Simulation summary

Pr2AgAu [P21/m] by r²SCAN → theoretical density 9.03 g/cc, decomposition energy (negative if stable) 4 meV/atom, density of states at the Fermi energy 0.72 per eV per atom
Hf₂Zn₃ [No. 139] by r²SCAN, for the best-conducting or the mean polarisation (remark: above a zero of ε1 at 2.28 eV that is too damped to count) → lowest plasmon resonance energy (max-conductivity or avg. polarization) 16.27 eV
Ga₂Se₅ [No. 12] by HSE → calculated energy gap 1.96 eV
Ag₃SiS₄ [No. 121] by anisotropic Eliashberg theory in r²SCAN → superconducting transition temperature from anisotropic Eliashberg theory in r2SCAN, including any correction for spin-orbit coupling 3.6 K